DFT results

crystal & space group & system & functional & remark & result \\
\hline
the reaction AlH(CH3)2Cl* + Ir(CO)3* → Ir(CH3)(CO)3* + AlH(CH3)Cl* on Al/Ir-terminated IrAl(110) & - & - & harmonic transition-state theory on optB88-vdW//rev-vdW-DF2 & the same calculation in rev-vdW-DF2 missed its lab check on barriers; a bond is so stretched that an adsorbate may be little more than its pieces & log10 of the forward rate coefficient in s⁻¹ per surface site at 200 °C, for unit coverages of the reactants -2.0; log10 of the forward rate coefficient in s⁻¹ per surface site at 300 °C, for unit coverages of the reactants 0.7; log10 of the forward rate coefficient in s⁻¹ per surface site at 400 °C, for unit coverages of the reactants 2.7; log10 of the site-normalized backward rate constant in s⁻¹ at unit coverages, 300 °C -1.6 \\
zinc-blende SiGe & - & interstitial F, an ordered alloy, charge -1, atom: Si with 4 Ge at 2.39 to 2.42 Å and 1 F at 2.52 Å, 2.5 Å from the defect & PBEsol ΔSCF on r2SCAN geometries & such values missed their lab check; one k-point can split like atoms by about 0.3 eV; the frozen core may make Si's shifts 10 to 20% too large & Si 2p core-level shift relative to the perfect crystal -0.29 eV \\
SiO₂ (amorphous, 4.1 surface F per nm²) & - & reaction MoCl5 → MoCl4* + Cl* (opening one of the surface's Si-O bonds), slab cell with a surface area of 1.45 nm² & r2SCAN+rVV10 & one patch of a glass that a learned potential made; the slab has a lower form & Mo–O separation at the saddle point for the bond that forms 1.90 Å; Cl–Si separation at the saddle point for the bond that forms 2.10 Å; dTS(Mo–Cl) of the bond cleaved in the reaction 2.67 Å; dTS(O–Si) of the bond cleaved in the reaction 2.69 Å; lower bound on the imaginary frequency along the reaction coordinate at the transition state 19 cm⁻¹ \\
unimolecular decomposition of WCl₅(NH₂)(g) to WCl₄(NH₂)(g) and Cl(g) & - & - & ωB97M-V//ωB97X-D3(BJ) & not checked against measurements & 0 K bond dissociation energy 1.70 eV \\
BH2N(C(CH3)(NCH3))(CH3) adsorbed on Ru(10-15) & - & - & r2SCAN+rVV10//rev-vdW-DF2 & the same calculation in rev-vdW-DF2 missed its lab check on binding energies & ΔG_ads (harmonic approximation, 200 °C, 10 Pa) -2.61 eV; ΔG_ads (harmonic approximation, 300 °C, 10 Pa) -2.28 eV; ΔG_ads (harmonic approximation, 400 °C, 10 Pa) -1.95 eV \\
beta-gallium oxide & C2/m & C atom occupying a Ga lattice site, tetrahedral Ga site, charge +1, C relaxed off the site, no free-carrier scattering, 1e20 defects/cm³, 300 K, relaxation-time approximation & HSE06 (partly with r2SCAN force constants) + T-matrix and Boltzmann transport & the same calculation in r2SCAN missed its lab check on dopants that give free carriers; the defect's scattering is probably a little low & 50% accumulation frequency of the lattice thermal conductivity 2.0 THz; cutoff phonon mean free path for 50% accumulation of κ_lat 77 nm \\
Os (osmium) & P6₃/mmc & Oᵢ diffusion, parallel to [001] (fastest direction), O₂ pressure of 1 bar, dilute-solution approximation, ignoring compound precipitation & r2SCAN+rVV10 + harmonic transition-state theory on rescaled r2SCAN geometries and vibrations & the same calculation in r2SCAN missed its lab check on diffusivities; reaching this path from the most stable site may cost more & log10 permeability in atoms/(m·s) at 100 °C -37.8; log10 permeability in atoms/(m·s) at 400 °C -13.2; log10 permeability in atoms/(m·s) at 800 °C -1.7 \\
HfF₄ (bulk) & C2/c & etch reaction HfF4(s) + CH3COOH(g) → HfF3(CH3COO)(g) + HF(g) & ωB97M-V//r2SCAN+rVV10 & only r2SCAN+rVV10 has a lab check's verdict & overall reaction energy, normalized per atom removed 2.81 eV \\
hexagonal La2O3 & P-3m1 & interstitial H next to interstitial H, charge -1, spin 1/2, about C2 symmetry, nucleus: La with 7 O at 2.35 to 2.76 Å, 4.81 Å from the atom with the most spin, mean of 2 alike & DD-PBE0 on HSE06 geometries & this charge is never the stable one & Voronoi atomic spin population ρ 0.003 electrons \\
thermal ALD of Mo3Si on Si-terminated Mo3Si(110) from Mo((CH3)3CN)2(N(CH3)2)2, then SiH3CH3 & - & doses: 10 Pa for 2 s then 100 Pa for 10 s, with 5 s purges & a mean-field microkinetic model on optB88-vdW//rev-vdW-DF2 (worse than guessing on published processes) & this model missed its lab check; growth from the precursor alone may be false; the model has no sink for the precursor's carbon, so any that stays limits growth; saturation is unsure, as dense layers rebuild the surface; no growth of Mo3Si, with solid SiC favoured; that may be false, as this functional puts deposition too far uphill; the precursor alone deposits more if its residues can form a compound & net growth per cycle (GPC) of Mo at 400 °C 0.054 atoms/nm²; net growth per cycle (GPC) of Si at 400 °C 0.11 atoms/nm² \\
periclase (magnesium oxide) & - & interstitial B, defects of charge +3 at 1×10²⁰ cm⁻³, 300 K, single-mode relaxation time approximation, no scattering by free electrons or holes & r2SCAN + T-matrix and Boltzmann transport & this method missed its lab check on dopants that give free carriers; the defect's scattering is probably a little low & 50% accumulation frequency of the lattice thermal conductivity 5.2 THz; cutoff phonon mean free path for 50% accumulation of κ_lat 32 nm \\
antipolar orthorhombic Pbca ZrO₂ with a manganese cation fraction of 6.25% and a compensating oxygen-vacancy concentration of 3.12% of O sites & - & relaxed lattice parameters and positions (zero stress), one Zr₃₀Mn₂O₆₂ SQS, no configurational averaging & LDA & not checked against measurements & calculated E_gap (counting any defect levels) 1.03 eV \\
gas-phase reaction InMe2(SiMe3) → InMe2 + SiMe3 & - & - & a collision-limit estimate on ωB97M(2)//PBE0-D3(BJ) & not checked against measurements & log10 of an upper bound on the high-pressure rate constant in s⁻¹ at 200 °C -10.5; log10 of an upper bound on the high-pressure rate constant in s⁻¹ at 300 °C -5.4; log10 of an upper bound on the high-pressure rate constant in s⁻¹ at 400 °C -1.9 \\
TaN & P-6m2 & free-standing 0.72 nm thick (0001) film, 5 atomic layers, both faces Ta-terminated, with 6.7 O atoms/nm² adsorbed in an ordered layer on the top face, 300 K, current along [11-20] & RPBE on rescaled r2SCAN geometries & not checked against measurements; a slightly lower magnetic state may exist & ballistic conductance per unit width for a Fermi level shift of -0.2 eV 8.28 G₀/nm; ballistic conductance per unit width for a Fermi level shift of -0.1 eV 8.35 G₀/nm; ballistic conductance per unit width for a Fermi level shift of +0.1 eV 6.46 G₀/nm; ballistic conductance per unit width for a Fermi level shift of +0.2 eV 5.31 G₀/nm \\
aqueous-phase H₂O₂ oxidation of the Si-Si bond in SiH(OH)-Si on a silicon (100) surface modeled by an edge of a ten-atom silicon cage with H termination & - & 3 additional explicit water molecules, 1 M etchant, stepwise oxidation & ωB97M-V/SMD//B3LYP-D4 & this method missed its lab check; in ωB97M-V/SMD it lies below a neighboring minimum, so is no barrier from that side & Gibbs free energy of the first transition state (Si-O bond formation and H transfer) relative to the separated reactants at 25 °C 69.2 kJ mol⁻¹ \\
bare C54-TiSi2(001) & - & reaction C4H7O* → C3H7* + CO* at a full inhibitor layer of butanal (bound by butanal → C4H7O* + H*; 3.8 per nm²), 1.57 nm² cell & transition-state theory on r2SCAN+rVV10 & this method missed its lab check on layers' densities and losses; the slab has a lower form & kB T² d ln k_fwd/dT at 250 °C 1.53 eV; forward log10 A (A in s⁻¹, 250 °C) 13.5; 250 °C rate constant in the forward direction, as log10(k/s⁻¹) -1.2; log10 of the forward turnover frequency in s⁻¹ at 250 °C, neglecting the reverse reaction -1.2 \\